{"compound": "a-SiO2 terminated by OH at an areal density of 4.1 nm⁻²", "system": "band of the Hf-N stretch of N bonded to two C and Hf (mixed with the N-C stretch of CH3 bonded to N; one mode per cell) at the reacting site before the step (O)2Hf(NEtMe)2* + H2O → (O)2Hf(NEtMe)(OH)* + HNEtMe (earlier: Hf(NEtMe)4 binds at O-H and loses NEtMe as HNEtMe, then the grafted group loses NEtMe as HNEtMe to another O-H), 1.5 nm² surface cell", "method": "rev-vdW-DF2", "remark": "one small patch, and a learned potential made the glass", "mean length of the stretching bonds [Å]": 2.035}
{"compound": "beta-gallium sesquioxide", "system": "complex of lithium on the gallium site and aluminum on the gallium site, charge 0, spin 1, on the Ga site with 4 O at a mean 1.84 Å and the Ga site with 6 O at a mean 2.00 Å, about C1 symmetry, nucleus: O with 2 Ga at 1.89 to 2.01 Å and 1 Li at 1.96 Å, with the most spin", "method": "HSE06", "net p spin on the atom (in its PAW sphere) [electrons]": 0.668}
{"compound": "SnF4(001)", "system": "ligand transfer F* + Hhfac → hfac* + HF, which hands hfac to a top Sn atom (originally bonded to 6 F), 1.65 nm² cell", "method": "ωB97M-V//r2SCAN+rVV10", "remark": "not checked against measurements", "adsorption energy before reaction (negative if bound) [eV]": -0.64, "reaction energy (from the separated reactants to the separated products) [eV]": -0.04, "reaction energy (from the separated reactants to the adsorbed products, before desorption) [eV]": -0.11, "desorption energy of the gaseous product [eV]": 0.07}
{"compound": "the reaction AlH(CH3)2* → Al(CH3)2* + H* on Al-terminated Al3Ti(110) precovered with 6.4 I per nm²", "system": "1.4 nm² cell", "method": "harmonic transition-state theory on r2SCAN+rVV10//rev-vdW-DF2", "remark": "the same calculation in rev-vdW-DF2 missed its lab check on clean surfaces' barriers; the surface itself rearranges; the layer rearranges into a lower form than its reference; an adsorbed state may be short-lived; the layer has a lower arrangement that the search missed; the barrier may be far too high, as the path may not begin at the reactant's lowest pose; counts from the reactant's rearranged layer; the top may be too high, as its layer is in a higher form than the reactant's", "log10 of the forward rate constant in s⁻¹ (200 °C)": 10.3, "log10 of the forward rate constant in s⁻¹ (300 °C)": 10.6, "log10 of the forward rate constant in s⁻¹ (400 °C)": 10.8}
{"compound": "N on O's site with added F near the interface of amorphous SiO2 on amorphous InGaZnO4 (model 2)", "system": "3.5 Å into the amorphous InGaZnO4 from interface 1", "method": "r2SCAN", "remark": "one site in one model; its depth differs with its charge; not checked against measurements", "binding energy (positive if bound) relative to interstitial F 7.0 Å into the amorphous InGaZnO4 (Fermi level at the CBM of amorphous InGaZnO4) [eV]": 0.23}
{"compound": "monoclinic zirconium(IV) oxide", "system": "complex of titanium on the zirconium site and germanium on the zirconium site, charge +1, spin 1/2, about C1 symmetry, nucleus: O with 1 Ti at 2.02 Å, 2 Zr at 2.23 to 2.35 Å and 1 O at 2.30 Å, with the most spin", "method": "DD-PBE0 on HSE06 geometries", "remark": "a lower, rearranged state exists", "isotropic ¹⁷O hyperfine coupling a [MHz]": -56.3, "axial ¹⁷O hyperfine coupling b (A∥ = a + 2b) [MHz]": -108, "quadrupole coupling eQVzz/h of ¹⁷O [MHz]": -10.5, "net spin on the atom (in its Voronoi cell) [electrons]": 0.696}
{"compound": "Si3Ge (P-4m2) doped with lead to 7.5×10²⁰ cm⁻³ (2.08% of the silicon sites)", "system": "chemically ordered alloy, supercell of neutral dopants, mm2 dopant site with 2 Si and 2 Ge nearest neighbors, lattice constants from undoped r2SCAN, SOC not included", "method": "LAK on r2SCAN geometries", "remark": "not checked against measurements; another form is close in energy, and other methods may prefer it", "dopant scattering potential for electrons (rms matrix element times cell volume, between states 0.57 Å⁻¹ apart and 0.21 eV from the band edge) [eV Å³]": 45}
{"compound": "diamond(100)-2×1 with two H per surface dimer, one on each atom", "system": "etch step (*C)2(*CH)CH + H(g) → (*C)(*CH)CH2 + *C• (H• breaking the C-C back bond), 1.01 nm² supercell", "method": "transition-state theory on r2SCAN+rVV10", "remark": "this method missed its lab check on barriers; semilocal DFT tends to lower or remove radicals' barriers", "log10 of the rate of crossing the barrier in s⁻¹ (from the gas at 1 Torr, per free site, 25 °C)": -21.0, "log10 of the rate of crossing the barrier in s⁻¹ (from the gas at 1 Torr, per free site, 250 °C)": -9.9, "log10 of the rate of crossing the barrier in s⁻¹ (from the gas at 1 Torr, per free site, 600 °C)": -4.0, "log10 of the rate constant of crossing the barrier in s⁻¹ (from the adsorbed state, 25 °C)": -16.1}
{"compound": "amorphous Ga-Zn mixed oxide with a molar Ga-to-Zn ratio of 5:1", "system": "O atom (bonded to 3 Ga; 2.71 Å from the defect) at an O vacancy (charge +2; the missing O was bonded to 3 Ga; nearest metals Ga at 1.9 Å, Ga at 2.2 Å, Ga at 2.3 Å, Ga at 3.0 Å and Ga at 3.5 Å)", "method": "LAK on r2SCAN geometries", "remark": "such values missed their lab check; a learned potential made the glass", "quadrupole coupling C_Q of ¹⁷O [MHz]": 4.03}
{"compound": "low-density a-InGaZnO4 model with ρ = 5.24 g·cm⁻³", "system": "In atom (neighbours O at 2.06, 2.08, 2.09, 2.17 and 2.28 Å; nearest metal Zn at 3.12 Å; 6.07 Å from the defect) at an O vacancy holding one H (charge 0; as H on metal; the missing O was bonded to 2 In and 1 Ga; nearest metals Ga at 1.9 Å, In at 2.3 Å, In at 2.4 Å, In at 2.9 Å and Ga at 3.2 Å)", "method": "HSE06 on r2SCAN geometries", "remark": "not checked against measurements; a learned potential made the glass; this method's Ga and In couplings were 30 to 70% too small in two measured radicals; the isotropic part lacks core polarization; this form is never the stable one in HSE06", "isotropic ¹¹⁵In hyperfine coupling [MHz]": 115, "principal ¹¹⁵In hyperfine value (smallest in size) [MHz]": 112, "principal ¹¹⁵In hyperfine value (middle in size) [MHz]": 113, "principal ¹¹⁵In hyperfine value (largest in size) [MHz]": 119}
{"compound": "zinc blende indium monophosphide", "space_group": "F-43m", "system": "sulfur at an interstitial site, in the lowest-lying minimum on its diffusion path", "method": "r2SCAN", "remark": "this method missed its lab check", "lowest principal value of the elastic dipole (positive if it expands the crystal) (charge 0) [eV]": 5.0, "middle principal value of the elastic dipole (positive if it expands the crystal) (charge 0) [eV]": 5.2, "highest principal value of the elastic dipole (positive if it expands the crystal) (charge 0) [eV]": 18.2}
{"compound": "Mg at the Σ5 [001] symmetric tilt grain boundary with (310) boundary plane in fcc Rh", "system": "substitutional (Rh replaced), solute loading 4.38 atoms per nm²", "method": "LAK + Landauer transport", "remark": "the same calculation in r2SCAN missed its lab check on pure metals' clean boundaries; the solute changed the boundary's structure; may not be converged", "specific resistance added to the clean boundary's [fΩ m²]": 0.039, "specific resistance [fΩ m²]": 0.541, "mean electron reflection probability [%]": 56.3, "Landauer conductance per area [×10¹⁵ S/m²]": 1.041}
{"compound": "acid dissociation [ScCl(H2O)5]²⁺ ⇌ [ScCl(OH)(H2O)4]⁺ + H⁺ in water", "method": "ωB97M-V/C-PCM//B3LYP-D4 with no outer waters and a literature proton hydration energy", "remark": "the same calculation in ωB97M-V/SMD missed its lab check", "pKa at 25 °C": -5.4}
{"compound": "reaction NiCp(NO)* → Ni(NO)* + (Cp)* on Si-terminated NiSi2(111) precovered with 5.2 I per nm²", "system": "supercell area of 1.15 nm²", "method": "rev-vdW-DF2", "remark": "this method missed its lab check on clean surfaces' barriers", "energy of the transition state relative to the gas-phase reactant [eV]": 0.05}
{"compound": "Mo((CH3)3CN)2(N(CH3)2)2 adsorbed on Mo(321) precovered with 5.4 CH3 per nm²", "system": "1.67 nm² cell", "method": "rev-vdW-DF2", "remark": "this method missed its lab check on clean surfaces; the layer rearranges into a higher form than its reference, and a lower one may exist; an adsorbed state may be short-lived; the search may have missed a lower arrangement of the layer", "adsorption energy (negative if bound) [eV]": -1.71, "change in adsorption energy from the clean surface (positive if weaker) [eV]": 2.90}
{"compound": "(111) surface of aluminum, initially bare, with 4.8 chlorine atoms added per square nanometer", "system": "recoil ejection of AlCl from the surface, kick along the outward normal to the group fragment of 1 Al and 1 Cl as a whole with ligands that it shared with its neighbours, which has 9 Al-Al and 1 Cl-Al bonds to the surface and whose Al lies 5.60 Å below the highest atom, 0.83 nm² cell at 0 K", "method": "RPBE on r2SCAN geometries", "remark": "the same calculation in r2SCAN missed its lab check on differences between elements' cohesive energies", "frozen-atom removal energy (to take neutral fragment of 1 Al and 1 Cl far away with every atom frozen) [eV]": 4.08}
{"compound": "4H-carborundum", "space_group": "P63mc", "system": "osmium on the silicon site, 4H polytype, charge -1, spin 1/2, on the hexagonal site of Si, about Cs symmetry, nucleus: Si with 4 C at 1.85 to 1.90 Å, 3.09 Å from the atom with the most spin, mean of 2 alike", "method": "PBEsol on HSE06 geometries", "net spin on the atom (in its Voronoi cell) [electrons]": 0.041}
{"compound": "amorphous InGaZnO_x (In/Ga/Zn molar ratio 1/3/6)", "system": "In atom (with a share of the trapped electrons; neighbours O at 2.11, 2.19 and 2.19 Å; nearest metal Zn at 2.60 Å; 2.87 Å from the defect) at interstitial H (charge -1; as a hydroxyl; nearest metals Ga at 2.5 Å, Zn at 2.7 Å, Ga at 2.8 Å, Zn at 2.9 Å and In at 2.9 Å)", "method": "r2SCAN ΔSCF", "remark": "not checked against measurements; a learned potential made the glass; metals trap two of the electrons, and in HSE06 such forms are almost never as stable as charge +1; includes a lasting rearrangement of the glass; without the cell's charged background, about 0.2 eV higher per unit of positive charge", "core-level In 3d binding-energy shift (relative to its element's mean in the defect-free film) [eV]": -0.50}
{"compound": "gaseous RuHBr(CO)3", "method": "ωB97X-D3(BJ)", "dipole moment [D]": 3.07}
{"compound": "pristine Ir(111)", "system": "band of the skeletal bend at CH bonded to two C and Ir (mixed with the bend of IrH bonded to 9 Ir; the 3rd highest in wavenumber of 3 such; 2 modes per cell) at the reacting site before the step C5H5* + H* → CpH (earlier: CpH dissociates at a bond to H), 1.0 nm² surface cell", "method": "r2SCAN+rVV10", "share of the named motion in the band [%]": 40}
{"compound": "4-atom Fe cluster on clean Si(100), p(2×2) asymmetric-dimer reconstruction", "method": "r2SCAN+rVV10", "remark": "this method missed its lab check; reactions weren't searched for, so a lower one may exist", "energy of a form that breaks surface bonds, relative to the lowest intact form [eV]": -0.74}
{"compound": "perovskite SrHfO3 with 1 W for Hf and 1 Sr vacancy in 8 formula units", "system": "lowest arrangement found, stress-free, space group P1, pseudocubic axes a ≤ b ≤ c, single domain at 0 K and fixed strain", "method": "r2SCAN+rVV10 with PBEsol's Born charges and ε∞", "remark": "this method missed its lab check; the cell is polar, so this may be a frozen ferroelectric's response", "lowest principal static permittivity": 30.5, "middle principal static permittivity": 38.3, "highest principal static permittivity": 39.6}
{"compound": "bixbyite In2O3", "space_group": "Ia-3", "system": "Sn on In's site next to interstitial O, in its lowest form at each charge", "method": "HSE06", "remark": "the pair may not be bound; the supercell may bias an open shell's anisotropy; not checked against measurements", "transition level above the valence band top at a hydrostatic volume change of -1.5% (+2/+1) [eV]": 0.365, "transition level above the valence band top at a hydrostatic volume change of +1.5% (+2/+1) [eV]": 0.462, "transition level above the valence band top at -2% biaxial strain in the (001) plane in the most favourable orientation (+2/+1) [eV]": 0.335, "transition level above the valence band top at +2% biaxial strain in the (001) plane in the most favourable orientation (+2/+1) [eV]": 0.463, "transition level above the valence band top at -1% strain under uniaxial stress along [110] in the most favourable orientation (+2/+1) [eV]": 0.406, "transition level above the valence band top at +1% strain under uniaxial stress along [110] in the most favourable orientation (+2/+1) [eV]": 0.432}
{"compound": "wurtzite aluminium nitride", "system": "complex of germanium on the aluminum site and boron on the aluminum site, charge 0, spin 1/2, about C1 symmetry, nucleus: N with 3 Al at 1.88 to 1.90 Å and 1 Ge at 1.95 Å, 1.95 Å from the atom with the most spin", "method": "HSE06", "remark": "this charge is never the stable one", "principal ¹⁴N hyperfine value (smallest in size) [MHz]": 28.0, "principal ¹⁴N hyperfine value (middle in size) [MHz]": 28.2, "principal ¹⁴N hyperfine value (largest in size) [MHz]": 37.0, "core-polarization part of the isotropic ¹⁴N hyperfine coupling [MHz]": -2.26}